ωB97X-D3(BJ) predicts that the reactant complex of the gas-phase oxidative addition Ru(C2H5)Cp(CO) + HF → RuH(C2H5)CpF(CO) (singlet) has a ΔS with respect to the free reactants at 298 K and 1 bar of -128.4 J/(mol K) and a net charge of the first reactant fragment from Hirshfeld population analysis of 0.11 e. ωB97X-D3(BJ) predicts that an intermediate of the gas-phase oxidative addition TaHCp2 + SiH4 → TaH2(SiH3)Cp2 (on the triplet surface, with both reactant-side and product-side bonds) has a ΔS with respect to the free reactants at 298 K and 1 bar of -135.3 J/(mol K), an additional inter-reactant H–Si bond distance of 1.76 Å, a Mayer bond order of the additional H–Si bond between the two reactants of 0.40, a net charge of the first reactant fragment from Hirshfeld population analysis of 0.19 e and a net unpaired spin population on the atoms from the first reactant of 1.78. ωB97X-D3(BJ) predicts that the reactant complex of the gas-phase abstraction Ru(EtCp)(dmpd) + F → Ru(CH3C(CH2)CHC(CH2)CH2)(EtCp) + HF (doublet; dmpd: 2,4-dimethylpentadienyl) has a ΔS with respect to the free reactants at 298 K and 1 bar of -113.1 J/(mol K), an additional inter-reactant Ru–F bond distance of 1.97 Å, a Mayer bond order of the additional Ru–F bond between the two reactants of 0.62, a net charge of the first reactant fragment from Hirshfeld population analysis of 0.34 e and a net unpaired spin population on the atoms from the first reactant of 0.91. ωB97X-D3(BJ) predicts that the reactant complex of the gas-phase protolysis InCl3 + CH3CH(CH3)OH → In(CH3CH(CH3)O)Cl2 + HCl (singlet) has a ΔS with respect to the free reactants at 298 K and 1 bar of -162.1 J/(mol K) and a net charge of the first reactant fragment from Hirshfeld population analysis of -0.26 e. ωB97X-D3(BJ) predicts that an intermediate of the gas-phase ligand exchange Pt(CH3)3Cp + AlCl3 → Pt(CH3)3Cl + AlCpCl2 (singlet, with both the old and the new bonds) has a ΔS with respect to the free reactants at 298 K and 1 bar of -197.0 J/(mol K), an additional inter-reactant Pt–Cl bond distance of 2.60 Å, a Mayer bond order of the additional Pt–Cl bond between the two reactants of 0.26 and a net charge of the first reactant fragment from Hirshfeld population analysis of 0.17 e. ωB97X-D3(BJ) predicts that the product complex of the gas-phase ligand exchange SiH(N(CH3)2)3 + Al(CH3)3 → SiH(CH3)(N(CH3)2)2 + Al(N(CH3)2)(CH3)2 (singlet) has a ΔS with respect to the free reactants at 298 K and 1 bar of -211.2 J/(mol K), an additional inter-reactant N–Al bond distance of 2.07 Å, a Mayer bond order of the additional N–Al bond between the two reactants of 0.44 and a net charge of the first reactant fragment from Hirshfeld population analysis of 0.11 e. ωB97X-D3(BJ) predicts that the reactant complex of the gas-phase abstraction Sc(Me-amd)Cp2 + CH3 → Sc(CH3NC(CH2)NCH3)Cp2 + CH4 (doublet; Me-amd: N,N'-dimethylacetamidinate) has a ΔS with respect to the free reactants at 298 K and 1 bar of -110.1 J/(mol K), a net charge of the first reactant fragment from Hirshfeld population analysis of -0.02 e and a net unpaired spin population on the atoms from the first reactant of 0.03. ωB97X-D3(BJ) predicts that the product complex for the gas-phase ligand-exchange reaction AlH(CH3)2 + TiCl4 → AlH(CH3)Cl + Ti(CH3)Cl3 (total electron spin 0) has a ΔS with respect to the free reactants at 298 K and 1 bar of -167.7 J/(mol K), an additional inter-reactant Al–Ti bond distance of 2.76 Å, a Mayer bond order of the additional Al–Ti bond between the two reactants of 0.26, an additional inter-reactant Al–Cl bond distance of 2.19 Å, a Mayer bond order of the additional Al–Cl bond between the two reactants of 0.82 and an additional inter-reactant H–Ti bond distance of 1.91 Å. ωB97X-D3(BJ) predicts that the reactant complex of the gas-phase abstraction Sc(Me-amd)3 + OH → Sc(CH3NC(CH3)NCH2)(Me-amd)2 + H2O (doublet; Me-amd: N,N'-dimethylacetamidinate) has a ΔS with respect to the free reactants at 298 K and 1 bar of -138.5 J/(mol K), an additional inter-reactant Sc–O bond distance of 1.98 Å, a Mayer bond order of the additional Sc–O bond between the two reactants of 1.07, a net charge of the first reactant fragment from Hirshfeld population analysis of 0.34 e and a net unpaired spin population on the atoms from the first reactant of 0.97. ωB97X-D3(BJ) gives the encounter complex in the gas-phase protolytic reaction of CuCl with CH3CH2OH yielding Cu(CH3CH2O) and HCl (total electron spin 0) a ΔS with respect to the free reactants at 298 K and 1 bar of -135.5 J/(mol K) and a net charge of the first reactant fragment from Hirshfeld population analysis of -0.22 e. ωB97X-D3(BJ) gives the encounter complex in the gas-phase protolytic reaction of MoOCl3 with HCOOH yielding MoO(HCOO)Cl2 and HCl (spin multiplicity 2) a ΔS with respect to the free reactants at 298 K and 1 bar of -176.3 J/(mol K), a net charge of the first reactant fragment from Hirshfeld population analysis of -0.16 e and a net unpaired spin population on the atoms from the first reactant of 0.98. ωB97X-D3(BJ) gives the reactant complex of the gas-phase ligand exchange Ir(EtCp)(cod) + AlCl3 → Ir(cod)Cl + Al(EtCp)Cl2 (singlet; cod: 1,5-cyclooctadiene) a ΔS with respect to the free reactants at 298 K and 1 bar of -178.9 J/(mol K), a d(C–Al) of the shorter extra bond linking the two reactants of 2.23 Å, a MBO(C–Al) for the shorter additional inter-reactant bond of 0.40, a carbon–aluminum interatomic distance (longer additional reactant–reactant bond) of 2.60 Å, a MBO(C–Al) for the longer additional inter-reactant bond of 0.16 and an additional inter-reactant H–Al bond distance of 2.02 Å. ωB97X-D3(BJ) predicts that the reactant complex of the gas-phase ligand exchange Cu(acac)2 + AlI3 → Cu(acac)I + Al(acac)I2 (doublet; acac: acetylacetonate) has a ΔS with respect to the free reactants at 298 K and 1 bar of -185.7 J/(mol K), a net charge of the first reactant fragment from Hirshfeld population analysis of 0.30 e and a net unpaired spin population on the atoms from the first reactant of 1.00. ωB97X-D3(BJ) predicts that the reactant complex of the gas-phase protolysis Mo((CH3)3CN)2Cl2 + HCOOH → Mo((CH3)3CN)2(HCOO)Cl + HCl (total electron spin 0) has a ΔS with respect to the free reactants at 298 K and 1 bar of -173.5 J/(mol K) and a net charge of the first reactant fragment from Hirshfeld population analysis of -0.09 e. ωB97X-D3(BJ) predicts that an intermediate of the gas-phase ligand exchange WBr5 + TiCl4 → WBr4Cl + TiBrCl3 (doublet, with both the old and the new bonds) has a ΔS with respect to the free reactants at 298 K and 1 bar of -183.3 J/(mol K), an additional inter-reactant Br–Ti bond distance of 2.67 Å, a Mayer bond order of the additional Br–Ti bond between the two reactants of 0.53, a net charge of the first reactant fragment from Hirshfeld population analysis of 0.15 e and a net unpaired spin population on the atoms from the first reactant of 0.99. ωB97X-D3(BJ) predicts that the product complex of the gas-phase abstraction MoCp2Cl2 + H → MoCp2Cl + HCl (doublet) has a ΔS with respect to the free reactants at 298 K and 1 bar of -84.6 J/(mol K), a net charge of the first reactant fragment from Hirshfeld population analysis of -0.10 e and a net unpaired spin population on the atoms from the first reactant of 1.00.